DFT results

BaCdPd2Sn [P4/nmm] was studied in r²SCAN, where its formation energy from the elements equals -0.57 eV/atom. FeMnSiTi [F-43m] was studied in r²SCAN, where its total magnetic moment per atom equals 0.25 μB/atom. GaMgN3Si [Cc] was studied in an optimally tuned hybrid with spin-orbit coupling, where its calculated Eg equals 5.59 eV. rutile HfO2 [P42/mnm] was studied in PBE0, where its high-frequency dielectric constant equals 4.07, its frequency of the lowest Γ-point optical mode equals 100 cm⁻¹ and its maximum phonon frequency ω_max at Γ (with NAC) equals 805 cm⁻¹. Experiment gives HfO2 (phase not stated) an electronic permittivity of 4 (from refractive index squared). Within r2SCAN+rVV10, Cl2K4O2 [I4/mmm] is found to have a K0 of 22 GPa. Within GGA-PBEsol, Ta2Cr4Si5 [Ibam] is found to have a total magnetic moment per atom of 0.00 μB/atom. I4SbSc4Se [P2/m] was studied in r²SCAN, where its second-highest principal plasma energy divided by the highest equals 0.84, its flat-surface solar absorptance equals 69 %, its visible light transmission (VLT) at 200 nm film thickness equals 3 %, its plasmonic FOM (−Re ε/Im ε) at 555 nm equals 0.00, its reflectivity at 555 nm equals 14 % and its difference in %R between polarizations (λ = 555 nm) equals 4 points. Within r²SCAN, CoGePa [Pnma] is found to have a total magnetic moment per atom of 0.00 μB/atom. Within DD-r2SCANH with spin-orbit coupling, KTlSe [R3m] is found to have a calculated Eg of 2.25 eV. Within isotropic Eliashberg theory in r2SCAN, ScTc2 [P63/mmc] is found to have a Tc (isotropic Migdal–Eliashberg) of 12.4 K. The (011) surface of imiterite (Ag2HgS2) [P21/c] was studied in r²SCAN, where its valence band maximum below the vacuum level equals 5.67 eV. Within revTPSS, CsCl-type TaW is found to have a total magnetic moment per atom of 0.00 μB/atom.